Computed values

amorphous Ga2O3 with an O vacancy, simulation cell of 180 atoms, sample ID 7, Fermi level at the conduction band bottom, energies vs. ½O2 / DD-PBE0 (remark: a learned potential made the glass; not checked against measurements; corrected for the glass's own relaxation) / E_f at the most stable site (q = 0) 2.75 eV
adsorbed MoCl4 on Mo(321) / r²SCAN+rVV10//rev-vdW-DF2 (remark: the same calculation in rev-vdW-DF2 missed its lab check; some starts fell apart, so it may be short-lived) / adsorption energy E_ads (negative = bound) -6.21 eV / E_f [reference phases: Mo(s), HCl(g), H2(g)] -7.04 eV
α-cristobalite SiO2(101) with 4.9 Q3 silanols (single Si-OH) per nm², reaction O-H* + SiH3(NSi2H6) → O-SiH3* + disilazane (first ligand exchange), surface supercell of 1.63 nm² / transition-state theory on RPBE//r²SCAN+rVV10 (remark: r2SCAN+rVV10 missed its lab check on barriers) / log10 of the number of barrier crossings per second per free site from the gas at 1 Torr, 100 °C -16.7 / log10 of the number of barrier crossings per second per free site from the gas at 1 Torr, 200 °C -13.2 / log10 of the number of barrier crossings per second per free site from the gas at 1 Torr, 300 °C -11.0 / log10 of the number of barrier crossings per second per free site from the gas at 1 Torr, 400 °C -9.3
atomic I adsorbed on Si/Ti-terminated Ti5Si3(0001) / detailed balance with unit sticking on RPBE//rev-vdW-DF2 (remark: the same calculation in rev-vdW-DF2 missed its lab check on binding energies; its magnetic state may differ from rev-vdW-DF2's; the program warned about an electronic state) / log10(k_des/s⁻¹) at 200 °C -21.6 / log10(k_des/s⁻¹) at 300 °C -15.3 / log10(k_des/s⁻¹) at 400 °C -11.0